Computed values

Pt7Hf6SnS28 [R-3] | r2SCAN+rVV10 | modulus of elasticity in shear 23 GPa | modulus of elasticity 58 GPa
tantalum chromium iron antimonide (Ta7CrFe8Sb8) [F-43m, no. 216] | r2SCAN meta-GGA | V/N 17.2 Å^3/atom
CsNb3O8 [P21/m] | HSE06 hybrid DFT | V/N 17.5 Å^3/atom
PdTl intermetallic [P63/mmc, no. 194] | r2SCAN meta-GGA | magnetic moment per atom 0.00 μB per atom
Sr3Ni2O6 [I4/mmm] | r2SCAN meta-GGA | V/N 13.1 Å^3/atom
ZnGa2SiAs4 [I-42m, no. 121], carriers: electrons | PBEsol, with HSE06's band energies (remark: not converged) | best-axis electron mobility from a full-matrix-element calculation 2400 cm² V⁻¹ s⁻¹ | electron mobility μ_n parallel to c (tetragonal, trigonal or hexagonal symmetry) 2400 cm² V⁻¹ s⁻¹
In2SnTa2O6 [R-3] | r2SCAN+rVV10 | calculated band gap 0.00 eV
(0001) Li5BaYHgSb4 surface [P3m1, no. 156] | r2SCAN meta-GGA | specific surface energy 0.39 J m-2
K3Ta3O6(BO3)2 [P-62m], temperature: 300, grain: 20 | r2SCAN meta-GGA | c-axis lattice thermal conductivity at 300 K from the Boltzmann transport equation with r2SCAN 4.62 W/(m·K)
LiRu7Rh4 [P-6m2], no spin | r2SCAN meta-GGA | density ρ 11.48 g/cm^3 | cohesive energy per atom 5.64 eV per atom | density of states at the Fermi energy 0.801 per eV per atom
CsRu(CN)3 [R3m] | DD-r2SCANH with spin-orbit coupling | calculated band gap 4.72 eV
barium zirconium telluride (BaZrTe3) [P63/mmc, no. 194] | r2SCAN+rVV10 | magnetic moment per atom 0.00 μB per atom
bismuth aluminum selenide (BiAlSe2) [R-3m, no. 166], (01-12)-oriented surface | r2SCAN meta-GGA | specific surface energy 0.22 J m-2
lithium zirconium selenide (LiZrSe2) [Fd-3m, no. 227] | r2SCAN meta-GGA | reflectivity difference ΔR between polarisations at λ = 555 nm 0 points
magnesium titanium oxide (Mg2TiO3) [P63/mmc, no. 194], temperature: 300 | Boltzmann equation in r2SCAN | Tr(κ_L)/3 (r2SCAN, T = 300 K) 39.9 W/(m·K) | smallest principal value of the lattice thermal conductivity tensor at 300 K from the Boltzmann transport equation with r²SCAN 25.90 W/(m·K) | κ_ph anisotropy ratio (max/min, 300 K, r2SCAN-BTE) 1.81 | average phonon linewidth-to-frequency ratio at 300 K from the Boltzmann transport equation with r2SCAN 0.38 % | fractional contribution of intermode tunnelling to κ_ph at T = 300 K from the phonon Boltzmann equation in r2SCAN 0.87 %
aluminum oxide (Al2O3) [Pbcn, no. 60] | r2SCAN meta-GGA | high-frequency dielectric constant ε_∞ (r2SCAN) 3.18 [lab value: Al2O3 (phase not stated): electronic permittivity 3.1]